Computed values

crystal & space group & case & theory & remark & result \\
\hline
defect chalcopyrite Al2CdSe4 & - & - & DFT (PBEsol) & - & static dielectric constant κ 9.3 \\
AlN2Sc & R3m & - & HSE06 hybrid DFT & - & computed minimum direct energy gap 4.428 eV \\
Zr2VAl3 & R-3m & +2.4% uniaxial strain along [0001], other dimensions held & r2SCAN meta-GGA & - & minimum optical phonon frequency ω_min at the Γ point (imaginary modes negative) 139.6 cm⁻¹ \\
RbHg2InSe4 & I222 & - & vdW-DF3-opt2 & - & volume per atom 31.5 A^3/atom \\
OZr2 & P-3m1 & - & PET-OMAD-S (machine-learned potential) & - & incompressibility 160 GPa \\
InScCu2O2Te2 & P4mm & at 15 GPa & r2SCAN meta-GGA & without LO-TO splitting & highest phonon wavenumber at q = 0 (without LO–TO splitting) 573 cm⁻¹ \\
BeS2Zn & Pmc2_1 & - & SG4 & - & formation energy -0.86 eV atom⁻¹ \\
InNTi3 & Pm-3m & - & HISS & without LO-TO splitting & highest phonon wavenumber at q = 0 (without LO–TO splitting) 593 cm⁻¹ \\
AlGa2N4Sc & P3m1 & -1.5% biaxial strain in the (0001) plane & r2SCAN meta-GGA & - & volume per atom 11.7 A^3/atom \\
B2NP & Pmn21 & - & DFT (PBEsol) & - & average electron effective mass 0.64 m₀ \\
BaHfK2SSe3 & P1 & - & r2SCAN meta-GGA & - & static dielectric constant κ 10.2 \\
GePt4Si3 & R3m & - & DFT-LDA & - & volume per atom 14.9 A^3/atom \\
BaBrClH & Pm & +1% biaxial strain in the (001) plane & r2SCAN meta-GGA & - & maximum first-shell Ba–neighbour separation r_max 4.086 Å; out-of-plane strain normal to (001) -0.879 % \\
PScY2 & R-3m & - & DFT (PBEsol) & - & orientationally averaged ρλ figure of merit 15.78 10⁻¹⁶ Ω m²; basal-plane ρλ 14.75 10⁻¹⁶ Ω m²; c-axis resistivity–mean free path product 18.33 10⁻¹⁶ Ω m²; νH 0.285; longitudinal wave velocity of the polycrystalline aggregate 4.539 km/s; transverse wave speed cT in a polycrystalline solid 2.490 km/s \\
Sr2BN2Cl & R-3m & - & DFT-LDA & - & average electron effective mass 0.40 m₀ \\
MgO3Zr & Imma & - & HSE06 hybrid DFT & - & density ρ 4.619 g/cm3; ⟨dNN⟩ 2.035 Å; lattice parameter a 5.693 Å; unit cell dimension b 7.862 Å; c-axis lattice parameter 5.254 Å; mean distance d_avg of the 5 nearest atoms from the Mg site 2.138 Å \\